Calculated properties

When the gas-phase reaction Ge(OEt)4 + H2S → Ge(OEt)3(SH) + EtOH is calculated with ωB97M(2)//PBE0-D3(BJ) (remark: not checked against measurements), the ΔH_298K for the reaction is -1.1 kJ mol⁻¹.
We ran DFT (r2SCAN) on a free-standing 1.76 nm thick (11-20) film of TaN [P-6m2] (12 atomic layers) (remark: magnetic here, unlike the bulk, perhaps spuriously) and found that its relaxed interlayer distance between layers 1 and 2 from the top is 1.339 Å, its relaxed interlayer distance between layers 2 and 3 from the top is 1.495 Å and its relaxed interlayer distance between layers 3 and 4 from the top is 1.466 Å.
When an O atom (neighbours Ga at 1.89 Å (which has 4 O), Ga at 1.91 Å (5 O), Zn at 2.04 Å (4 O), In at 2.42 Å (5 O)) in reduced-density amorphous InGaZnO₄ (ρ = 5.24 g cm⁻³) (defect-free, quenched sample 2, 1 eV broadening, energy scale calibrated to ZnO's measured peak) is calculated with LAK with a full core hole on r2SCAN geometries (remark: not checked against measurements; a learned potential made the glass), the O K-edge XAS peak cross-section (1st of 2 peaks) is 1.34 Mb and the O K-edge XAS peak cross-section (peak 2 of 2) is 0.53 Mb.
We ran DFT (r2SCAN) on an O atom (bonded to 1 In and 4 Zn; to 1 In and 3 Zn without the defect; 3.99 Å from the defect) at interstitial H (charge -1; as H on metal; nearest metals Zn at 1.6 Å, Zn at 1.9 Å, Zn at 2.4 Å, Zn at 2.4 Å and Zn at 2.9 Å) in amorphous In-Zn oxide (In:Zn = 1:5) (remark: such values missed their lab check; a learned potential made the glass; usually not the lowest form at this charge) and found that its ¹⁷O C_Q is 2.17 MHz and its ηQ is 0.26.
We ran ωB97M-V//ωB97X-D3(BJ) on the gas-phase dissociation BFI⁺ → BF + I⁺ (remark: not checked against measurements) and found that its dissociation energy at 0 K is 4.08 eV.
We ran r2SCAN with semicore states on an In atom (bonded to 5 O at 2.07 to 2.24 Å) in non-crystalline In–Ga–Zn oxide with [In]:[Ga]:[Zn] = 10:1:1 (defect-free, quenched sample 1) (remark: such values missed their lab check, which had only other elements; a learned potential made the glass) and found that its ¹¹⁵In quadrupole coupling C_Q (eQV_zz/h) is 132 MHz.
We ran ωB97X-D3(BJ) on gaseous SnH2(AsH3) (name: (arsine)dihydridotin) and found that its zero point energy (ZPE) is 0.997 eV, its min. harmonic vib. freq. is 108 cm-1 and its maximum harmonic wavenumber ν̃_max is 2332 cm-1.
We ran rev-vdW-DF2 on the SiF* → F* + Si* step on silicon-terminated CoSi₂(111) (remark: this method missed its lab check; the saddle has no imaginary mode on a rigid slab) and found that its activation energy from the adsorbed reactant is 0.91 eV.
When Re_6 cluster on graphene (unreacted with the surface) is calculated with r2SCAN+rVV10 (remark: this method missed its lab check), the energy of the heaped or upright form less the flat-lying form is -3.97 eV.
When MoOCl4 adsorbed on methylated amorphous SiO2 (a model of SiOCH), with 2.8 Si-CH3 and 1.4 OH per nm² (1.45 nm² cell) is calculated with transition-state theory on HSE06-D3(BJ)//r2SCAN+rVV10 (remark: not checked against measurements; one patch of a glass that a learned potential made; the slab may have a lower form), the Arrhenius parameter Ea of molecular desorption at 250 °C is 0.79 eV, the decadic logarithm of the molecular desorption rate constant in s⁻¹ at 150 °C is 8.1, the decadic logarithm of the molecular desorption rate constant in s⁻¹ at 250 °C is 9.9, the decadic logarithm of the molecular desorption rate constant in s⁻¹ at 350 °C is 11.1 and the decadic logarithm of the molecular desorption rate constant in s⁻¹ at 450 °C is 11.9.
When BiCl₃ on clean Cu(111) (coverage 1.14 per nm², reacted: split into Bi (on Cu) and 3 × Cl (on Cu), 3 Bi-Cl bonds opened) is calculated with rev-vdW-DF2 (remark: the same calculation in r2SCAN+rVV10 missed its lab check; other products may be lower), the reactive adsorption energy from the gas (negative if exothermic) is -3.12 eV.
We ran harmonic transition-state theory on optB88-vdW//rev-vdW-DF2 on the reaction Ti(N(CH3)2)2(NH2)(Cp)* → Ti(N(CH3)2)2Cp(NH)* + H* on N/Ti-terminated TiN(100) (remark: the same calculation in rev-vdW-DF2 missed its lab check on barriers) and found that its log10(kf/s⁻¹) at 200 °C is 1.7, its log10(kf/s⁻¹) at 300 °C is 3.7, its log10(kf/s⁻¹) at 400 °C is 5.0 and its log₁₀(k_−1/s⁻¹), reverse step, per site with θ = 1 for each reacting adsorbate, T = 300 °C is 4.9.
We ran ωB97X-D3(BJ) on gaseous P(O)H2⁺ (singlet, cation of: dihydridooxophosphorus) and found that its interatomic distance d(P-O) is 1.438 Å, its distance from central P to ligand H is 1.409 Å, its bond angle ∠(H–P–H) is 116 ° and its H–P–O angle is 122 °.
We ran PBEsol on rescaled r2SCAN geometries on Va_Si[0] in CoSi [P2₁3, cubic] (removed Si referred to the pure element) (remark: not checked against measurements) and found that its ΔEf is 3.14 eV.
When the reaction O-[C4H12NSi]* + HfCl4 → O-HfCl3* + [C4H12NSi]Cl at a full inhibitor layer of bis(dimethylamino)dimethylsilane (bound by SiMe2(NMe2)2 + H* → SiC4H12N* + C2H7N; 1.7 per nm²), less one molecule per cell, on amorphous HfO₂ surface bearing 6.7 OH groups per nm² (1.19 nm² cell) is calculated with optB88-vdW//r2SCAN+rVV10 (remark: not checked against measurements; from a constrained structure, not a true saddle; one patch of a glass that a learned potential made; other bonds change too), the apparent activation energy relative to the separated reactants is -0.29 eV and the activation barrier from the adsorbed state is 1.77 eV.
We ran ωB97X-D3(BJ) on the oxidative addition (OA) saddle point of the gas-phase reaction Ir(CH₂CHCH₂)(CO)₃ + NH₃ → IrH(CH₂CHCH₂)(NH₂)(CO)₃ (singlet path) and found that its length of the N-H bond being cleaved is 1.49 Å, its Mayer bond order (MBO) of the N–H bond being broken is 0.43, its Ir···N separation in the nascent bond is 2.15 Å, its Ir–N Mayer bond order (forming bond) is 0.50, its Ir···H separation in the nascent bond is 1.65 Å and its Ir–H Mayer bond order (forming bond) is 0.52.
When interstitial H near the Al₂O₃/Si(001) interface (0.2 Å into the Si from interface 2, the lower (001) face of Si against Al2O3, bonded to 1 O at charge +1, bonded to 1 Si at charge -1) is calculated with hybrid DFT (HSE06) (remark: one site in one model; this method missed its lab check), the effective Hubbard correlation energy U of the defect at charge 0 is -0.56 eV.
We ran transition-state theory on r2SCAN+rVV10 on the reaction Ti-O + H2O → Ti-OH + H-O of one molecule with one Ti-O bond in amorphous TiO₂ network (at one 1.88 Å bond picked for a low transition state, with the attacked Ti bonded to 5 O, and the leaving O to 3 Ti at angles of 101° and 127° to the bond) (remark: not checked against measurements; a learned potential made the glass; other bonds change too; the search is unsure in glasses with a metal; the attacked bond doesn't fully break; no tunnelling or back reaction) and found that its intrinsic rate constant at 400 °C with the molecule in place at the bond (log10 of the value in s⁻¹) is 8.1, its log10(r/s⁻¹) for the per-bond rate r at 400 °C and an equilibrium gas pressure of 1 bar is 6.8, its intrinsic rate constant at 900 °C with the molecule in place at the bond (log10 of the value in s⁻¹) is 10.1 and its log10(r/s⁻¹) for the per-bond rate r at 900 °C and an equilibrium gas pressure of 1 bar is 6.0.
We ran PBE0-D3(BJ) on r2SCAN+rVV10 geometries on one CO2 molecule in hydrogenated amorphous silicon nitride (SiN:H) with 20% H (modelled as Si44N62H26) (at one cell's lowest site, centred 2.26 Å from the nearest atom of the undisturbed glass, closest contact O to H 2.23 Å) (remark: not checked against measurements; the glass is a bond-switching model; for the intact gas, which may also react with the glass) and found that its E_sol (vs. free gas, < 0 if bound) is -0.65 eV.
We ran r2SCAN-D4//PBE0-D3(BJ) on the gas-phase reaction SiI4 → SiI3 + I and found that its bond dissociation energy at 298 K (as an enthalpy) is 251.2 kJ mol⁻¹.
We ran r2SCAN+rVV10 on the reaction Cl* + H* → HCl(g) (recombinative desorption) at neighbouring atoms of two dimers in one row (Si-Cl and Ge-H) on otherwise adsorbate-free Si(001)-(2×1) (2.36 nm² cell) (remark: the reference surface relaxed to a lower form) and found that its change in the reaction energy on including ZPE, with the products fully separated is -0.08 eV.
When the gas-phase dissociative ionization e⁻ + GaMe(NHMe) → Ga(NHMe)⁺ + CH3 + 2 e⁻ is calculated with CCSD(T)//ωB97X-D3(BJ) (remark: not checked against measurements), the 0 K thermochemical threshold energy is 9.06 eV.
When a surface Mg atom (bonded to 5 O, and to Cl of the adsorbate; 0.1 Å above the adsorbate-free surface's top heavy atom; one of 3 alike) beside intact adsorbed Si2Cl6 on clean MgO(100) (coverage 0.71 per nm²) is calculated with r2SCAN on r2SCAN+rVV10 geometries (remark: a bond of the surface opens), the ground-state q_Bader(Mg) is 1.68 e, the Bader atomic charge q(Mg) in the core-hole final state, hole charge counted is 2.27 e and the max–min spread in initial-state Mg 2p3/2 chemical shifts among like atoms is 0.19 eV.
When interstitial P (Pᵢ) diffusion in NiSi [Pnma, orthorhombic] (at rest P takes a site of Ni and pushes that atom out) is calculated with RPBE on rescaled r2SCAN geometries (remark: not checked against measurements; reaching this path from the most stable site may cost more), the migration barrier for 3D diffusion without ZPE correction is 1.64 eV and the 3D diffusion barrier with r2SCAN zero-point correction is 1.62 eV.
We ran r2SCAN+rVV10 on a van der Waals stack of 3 WSe₂ monolayers in AbA/BcB/AbA registry (sites lettered from the bottom, anions in capitals, in an applied vertical field D/ε0, positive upward, atoms held fixed, steps are vacuum above minus below, without the applied field's own drop) (remark: not checked against measurements) and found that its potential step under an external out-of-plane electric field of 2 V/nm is 3335.4 mV.
When Si on O's site in alpha-Al2O3 [R-3c] (charge +4, Si relaxed off the site, like an interstitial beside a vacancy, no free-carrier scattering, averaged over directions) is calculated with HSE06 (partly with r2SCAN force constants) + T-matrix and Boltzmann transport (remark: the same calculation in r2SCAN missed its lab check on dopants that give free carriers; the defect's scattering is probably a little low), the defect density required to reduce the lattice thermal conductivity by 10% at 300 K is 1.5e+19 cm⁻³ and the defect density required to reduce the lattice thermal conductivity by 50% at 300 K is 2.3e+20 cm⁻³.
We ran ωB97X-D3(BJ) on gaseous AlMe2(SH) (name: dimethyl(sulfanyl)aluminium) and found that its Hirshfeld charge on Al is 0.54 e, its Hirshfeld charge on each CH3 ligand is -0.18 e and its Hirshfeld charge of the sulfanyl group is -0.18 e.
We ran r2SCAN+rVV10 on SiH(NMe2)3 adsorbed on amorphous Si3N4 with 4.3 NH2 and 4.3 NH per nm² (coverage 0.86 per nm², intact) (remark: one small patch, and a learned potential made the glass; the surface is metastable, as it has a lower form) and found that its net charge of the adsorbed species by Bader partitioning is 0.00 e and its E_vac(after adsorption) − E_vac(before adsorption) is -0.23 eV.
When C_O in monoclinic Ga₂O₃ (on the O site with 4 Ga neighbours at a mean 2.01 Å, net spin 1 μB at charge -1 and 0 μB at charge -2, in a metastable form at charge -1) is calculated with hybrid DFT (HSE06), the generalised configuration coordinate offset ΔQ between the -1 and -2 charge states is 2.20 amu^½ Å and the largest atomic displacement between the -1 and -2 charge states is 0.12 Å.
When a near-interfacial V_O defect (neighbor substitution: 2 Hf → 2 Al) in the all-amorphous HfO₂/In₂O₃ heterostructure (0.0 Å into the amorphous HfO2 from interface 1) is calculated with HISS (remark: one site in one model; a lower structure may be missing; a hybrid's energy for a metal is a doubtful reference; not checked against measurements), the passivation reaction energy (negative if exothermic) exchanging atoms with fcc Al and hcp Hf (Fermi level at mid-gap of amorphous In2O3) is 6.52 eV.
When a Ru atom (bonded to 4 O, and to Si of the surface) of intact adsorbed RuO4 on bare TiSi₂ (001) substrate (C54 phase) (coverage 0.64 per nm²) is calculated with PBEsol ΔSCF on r2SCAN+rVV10 geometries (remark: not checked against measurements; the thin slab distorts; the surface is metastable, as it has a lower form; partly dissociated, with a bond stretched by over 18%; at best metastable, as a reacted form is lower; a bond of the surface opens; less sure for a transition metal in a compound), the Ru 3d5/2 chemical shift from ruthenium bonded to 4 O in the free RuO₄ molecule, vacuum-referenced by adding the adsorbate-free surface's work function is -11.21 eV.
When W_Hf in HfZrO₄ [Pc, monoclinic] (net spin 1 μB at charge -5 and 0 μB at charge -6) is calculated with hybrid DFT (HSE06) (remark: one charge is never the lowest (negative U); the same atoms are lower as another defect; an unsure charge correction), the generalised configuration coordinate offset ΔQ between the -5 and -6 charge states is 6.63 amu^½ Å and the largest atomic displacement between the -5 and -6 charge states is 0.48 Å.